Calculations on (As4SeS2)(As4S3)2 in P-1 with r²SCAN+rVV10 yield a ρ of 3.63 g cm⁻³, an energy relative to competing phases of 22 meV atom⁻¹ and an E_coh per atom of 3.16 eV/atom. With r2SCAN meta-GGA, we obtain for a (20-21)-oriented surface of AlTa3N4 in P63/mmc a surface formation energy of 2.81 J m-2. Calculations on PbSn(PO4)2 in P21/c with HSE06 hybrid DFT yield a calculated bandgap of 5.76 eV. Calculations on Sr4Zn2TaSbO10F2 in Cm with r2SCAN meta-GGA yield a ρ of 6.25 g cm⁻³, an energy relative to competing phases of 64 meV atom⁻¹ and an E_coh per atom of 5.29 eV/atom. Calculations on KBaInP2 in Pbcm with HSE06 hybrid DFT yield a calculated bandgap of 1.76 eV. Calculations on the (001) surface of Ta4RePt2 in I4/mmm with DFT (PBEsol) yield a vacuum work function of 5.21 eV. With r2SCAN meta-GGA, we obtain for Co10As3 in P63/mmc a ρ of 7.61 g cm⁻³, an energy relative to competing phases of 122 meV atom⁻¹, an E_coh per atom of 4.27 eV/atom and a DOS at EF of 0.71 per eV per atom. Calculations on Zr4N5Te in P-3m1 with DFT (PBEsol) yield a mean atomic volume of 14.4 Å3/atom. Calculations on MgRuO2(OH)2 in P63/m with r2SCAN meta-GGA yield an incompressibility of 59 GPa. Calculations on Ba3HfO5 in P4/mmm with r2SCAN meta-GGA yield a mean atomic volume of 17.9 Å3/atom. Calculations on a (101)-oriented surface of Ba3GeO5 in P4/ncc with r2SCAN meta-GGA yield a non-dissociative H2 adsorption energy with the r2SCAN functional of -0.14 eV. With r²SCANh, we obtain for CaLaO2 in R-3m an enthalpy of formation of -3.05 eV/atom. With r2SCAN meta-GGA, we obtain for a (001)-oriented surface of ThRu2Ge2 in I4/mmm a surface formation energy of 1.34 J m-2. With r²SCAN+rVV10, we obtain for Pb3CdS4 in C2/m a magnetization M of 0.00 μ_B/atom. Calculations on Ba7Cu4HgIr4O24 in P2 with r²SCAN+U yield a max. atomic moment of 1.06 μ_B, a μ_0M_s of 0.00 T and a ferromagnetic stabilization energy relative to the lowest competing magnetic order of -30 meV per magnetic atom. With r²SCAN+rVV10, we obtain for AlSe in R3m a magnetization M of 0.00 μ_B/atom.